Computed values

Crystal; Case; Theory; Remark; Bond length O-Si [Å]; Bond length O-Hf (to the adsorbate) [Å]
hydroxylated α-cristobalite SiO2(101) (single silanols, 4.9 OH/nm²); "surface O atom (bonded to Si, and to Hf of the adsorbate; 0.3 Å below the adsorbate-free surface's top heavy atom) beside the adsorbed product of the step O-H* + Hf(OMe)4 → O-Hf(OMe)3* + MeOH, θ = 0.61 nm⁻²"; r2SCAN+rVV10; the product may have lower forms; 1.60; 1.95